HSE06 hybrid DFT predicts that NaH4BO4 [No. 9] has a computed band-gap energy of 6.9 eV. GGA-PBE predicts that MgDy2Ge2 [No. 127] (remark: 4f moments left out) has a magnetization M of 0.0 μB per atom.